First-principles data

AlN (P63mc) with Pb on 2.78% of the Al sites (1.3×10²¹ cm⁻³), periodic array of neutral dopants, at the undoped r2SCAN lattice, no spin-orbit coupling by LAK on r²SCAN geometries (remark: not checked against measurements) -> mean energy of the majority-spin Pb p level in the conduction band (above the valence band edge) 5.86 eV, bottom of the majority-spin Pb p level in the conduction band (above the valence band edge) 5.64 eV, top of the majority-spin Pb p level in the conduction band (above the valence band edge) 6.06 eV, filling of the majority-spin Pb p level in the conduction band 0.0 %, share on Pb of the majority-spin Pb p level in the conduction band 32 %